Computed values

r2SCAN+rVV10 predicts that C3H6AuIN2S (space group P2_1/c) has an average Bader charge of Au of 0.03 e, an average Bader charge of C of 0.54 e, an average Bader charge of N of -1.27 e, an average Bader charge of H of 0.20 e, an average Bader charge of S of 0.02 e and an average Bader charge of I of -0.31 e.

r2SCAN meta-GGA gives full-Heusler Co2ZrGa (space group Fm-3m) an ε_2 at 3 eV excluding the intraband (Drude) term of 19 and an ε_2 at 5 eV excluding the intraband (Drude) term of 10.

r2SCAN meta-GGA predicts that ScNi4Rh (space group F-43m) has an unscreened Drude plasma energy of 3.19 eV, a lowest plasmon excitation energy of 9.31 eV, a −ε_1/ε_2 at 633 nm of 0.24, a solar absorptance α_s (opaque) of 36 %, a T_lum (film thickness 10 nm) of 19 % and an average interband dielectric loss factor ε″ over the 800–2500 nm band of 58.

r2SCAN+rVV10 gives HgH2F3 (space group P2_1/m) a DOS at E_F with SOC of 0.03 per eV per atom.

r2SCAN meta-GGA gives Cu2PtSi (space group Imm2) a V/N of 12.6 Å3/atom.

r2SCAN meta-GGA predicts that Sc2NiIn2Sn4 (space group Cmmm) has a spectral width of the hyperbolic regime of 0.00 eV and an average interband dielectric loss factor ε″ over the 800–2500 nm band of 42.

r2SCAN+rVV10 predicts that Rb4AsCl (space group I4_1/amd) has a mean Rb Bader volume of 34.3 Å3, a mean As Bader volume of 66.7 Å3 and a mean Cl Bader volume of 42.7 Å3.

HSE06 hybrid DFT predicts that Ba2MnGaS5 (space group Cmc2_1) has a calculated band-gap energy of 0.78 eV.

r2SCAN+rVV10 gives Sr14Sn3As12 (space group R3) a density of states effective mass for electrons of 2.5 m₀, an effective density of states in the conduction band at 300 K of 1e+20 per cm³, an energy difference between the first and second conduction bands of 0.22 eV, a hole effective mass of 3.1 m₀, an effective hole mass for density of states calculations of 7.6 m₀ and an effective density of states at the valence band edge at 300 K of 5.2e+20 per cm³.

r2SCAN meta-GGA gives WFe4Rh (space group F-43m) a 5d orbital population per W atom (occupied states) of 5.0, a W 5d-band center vs. E_F (occupied states) of -2.92 eV, a 3d orbital population per Fe atom (occupied states) of 6.8, a Fe 3d-band center vs. E_F (occupied states) of -2.66 eV, a 4d orbital population per Rh atom (occupied states) of 8.3 and a Rh 4d-band center vs. E_F (occupied states) of -2.85 eV.

r2SCAN meta-GGA gives ZrIn3 (space group I4/mmm) a D(E_F) of 0.28 per eV per atom.

r2SCAN meta-GGA predicts that Ca2ZrRh3 (space group Cmmm) has a position of the reflectivity dip of 420 nm and a reflectivity at the dip of 37 %.

r2SCAN meta-GGA predicts that MnRh4Al3 (space group I4/mmm) has an ε_2 at 3 eV excluding the intraband (Drude) term of 13 and an ε_2 at 5 eV excluding the intraband (Drude) term of 7.2.

r2SCAN+U gives SrFeP2O7 (space group P21/c) a density of states effective mass for electrons of 28 m₀, an effective density of states in the conduction band at 300 K of 3.7e+21 per cm³, a separation between the lowest conduction band and the next one of the same spin of 0.00 eV, a hole effective mass of 47 m₀, an effective hole mass for density of states calculations of 19 m₀ and an effective density of states at the valence band edge at 300 K of 2.1e+21 per cm³.

r2SCAN meta-GGA predicts that YbNiGe (space group Pnma) has a plasma frequency of 2.93 eV, a Fermi-surface rms average of v_F of 2.28 ×10⁵ m/s, a ρ·λ of 14.3 ×10⁻¹⁶ Ω m², a minimum plasma frequency of 2.20 eV, a ħω_p (max) of 3.54 eV and a ρλ product along the best axis of 9.79 ×10⁻¹⁶ Ω m².

r2SCAN meta-GGA gives Y3Pd2Zn7 (space group R-3m) a formation energy of -0.49 eV per atom.